{"compound": "wurtzite Zn0.67Mg0.33O(0001) sandwiched between short-circuited Re(0001) electrodes", "system": "8 cation layers thick, ordered alloy with zigzag minority-cation chains, hcp Re strained to match the film, single domain", "method": "r2SCAN+rVV10", "remark": "this method missed its lab check; an interface reacted; a band edge is near the Fermi level in r2SCAN+rVV10, so carriers may spill into the film; includes any change in the interface's bonding", "switching-induced shift of the electron injection barrier (P away from minus toward the electrode) [eV]": -0.89, "effective screening length λ_eff [Å]": -0.046}
{"compound": "short-circuited Ru(0001)/ZrO2(111)/Ru(0001) capacitor with a polar Pca2_1 film", "system": "6 cation planes thick, hcp Ru strained to fit the film, abrupt single-domain model, polarization counted from cubic fluorite, with 1/2 N added for each outermost cation at its top interface, at the bottom electrode", "method": "TASK on r2SCAN+rVV10 geometries", "remark": "the same calculation in r2SCAN+rVV10 missed its lab check; includes any change in the interface's bonding", "switching-induced shift of the electron injection barrier (P away from minus toward the electrode) [eV]": -0.21}
{"compound": "polar o-phase (Pca21) Hf0.5Zr0.5O2 (111) layer between two grounded Pt (111) contacts", "system": "6 cation planes thick, ordered alloy, fcc Pt strained to fit the film, abrupt single-domain model, polarization counted from cubic fluorite, with W in place of all the outermost cations and 1 O added for each outermost cation at its top interface, at the top electrode", "method": "r2SCAN+rVV10", "remark": "this method missed its lab check; an electrode reconstructed; sensitive to spin; includes any change in the interface's bonding", "switching-induced shift of the electron injection barrier (P away from minus toward the electrode) [eV]": 0.40, "effective screening length λ_eff [Å]": 0.064}
{"compound": "metal-ferroelectric-metal stack of (001)-oriented P4mm PbZr0.5Ti0.5O3 and Ni(001) electrodes at zero bias", "system": "16 cation planes thick, ending in (Zr,Ti)O2 below and PbO above, ordered alloy, fcc Ni strained to fit the film, single domain, at the bottom electrode", "method": "r2SCAN+rVV10", "remark": "this method missed its lab check; an interface reacted; carriers spilled into the film in r2SCAN+rVV10, so barriers and fields reflect a pinned band edge, not the interface; includes any change in the interface's bonding", "switching-induced shift of the electron injection barrier (P away from minus toward the electrode) [eV]": 1.74, "effective screening length λ_eff [Å]": 0.101}
{"compound": "a shorted capacitor of wurtzite ZnO (0001) between Ta-ended TaC(111) electrodes", "system": "8 cation planes thick, rock-salt TaC strained to fit the film, single domain", "method": "PBEsol on r2SCAN+rVV10 geometries", "remark": "the same calculation in r2SCAN+rVV10 missed its lab check; an interface reacted; sensitive to the k-mesh; carriers spilled into the film in r2SCAN+rVV10, so barriers and fields reflect a pinned band edge, not the interface; includes any change in the interface's bonding", "switching-induced shift of the electron injection barrier (P away from minus toward the electrode) [eV]": -0.72}
{"compound": "short-circuited capacitor of tetragonal P4mm PbTiO3(001) with Ni-terminated NiAl(001) electrodes", "system": "16 cation planes thick, ending in TiO2 below and PbO above, CsCl-type NiAl strained to fit the film, abrupt single-domain model, at the top electrode", "method": "r2SCAN+rVV10", "remark": "this method missed its lab check; carriers spilled into the film in r2SCAN+rVV10, so barriers and fields reflect a pinned band edge, not the interface; includes any change in the interface's bonding", "switching-induced shift of the electron injection barrier (P away from minus toward the electrode) [eV]": 0.44, "effective screening length λ_eff [Å]": 0.027}
{"compound": "(0001)-oriented wurtzite Al0.67Sc0.33N between short-circuited titanium-terminated TiN(111) electrodes", "system": "8 cation planes thick, ordered alloy with zigzag chains of the rarer cation, rock-salt TiN strained to fit the film, abrupt single-domain model, with Mo in place of the metal of the electrode's first plane at its top interface, at the top electrode", "method": "TASK on r2SCAN+rVV10 geometries", "remark": "the same calculation in r2SCAN+rVV10 missed its lab check; the electrode is strained by up to 5.6%; an electrode reconstructed; includes any change in the interface's bonding", "switching-induced shift of the electron injection barrier (P away from minus toward the electrode) [eV]": -0.88}
{"compound": "a shorted capacitor of wurtzite Al0.67Sc0.33N (0001) between Mo(110) electrodes", "system": "8 cation planes thick, ordered alloy with zigzag chains of the rarer cation, bcc Mo strained to fit the film, abrupt single-domain model, with Pt in place of the metal of the electrode's first plane at its top interface, at the bottom electrode", "method": "LDA on r2SCAN+rVV10 geometries", "remark": "the same calculation in r2SCAN+rVV10 missed its lab check; an electrode reconstructed; includes any change in the interface's bonding", "switching-induced shift of the electron injection barrier (P away from minus toward the electrode) [eV]": -0.24}